## Au2Ni7 [P-31m, #162]
r²SCAN results
net μ_spin (SOC): 4.93 μB per formula unit